First-principles data

According to DFT-r2SCAN, Rh3CdPbS2 (space group R-3m, #166) has a volume per atom of 18.4 Å3/atom.
According to r2SCAN+U with independent particles and r2SCAN+U's gap, where absorption reaches 1 per μm, Ba2CrRuO6 (space group Fm-3m, #225) (gap: own, wavelength: 589, thickness: 500) (remark: by direct transitions alone, 0.40 eV above the indirect gap) has a photon energy at which the absorption coefficient reaches 1 μm⁻¹ of 1.54 eV.